First-principles data

an O vacancy near the interface of SiO2 on the polar faces of 4H-SiC, 0.7 Å into the amorphous SiO2 from interface 2, the C face, (000-1), of 4H-SiC against SiO2, at a site bonded to 1 C + 1 Si
functional: HSE06
remark: one site in one model; shallow levels aren't counted
stable charge state q for all Fermi levels in the 4H-SiC gap: 0.00 e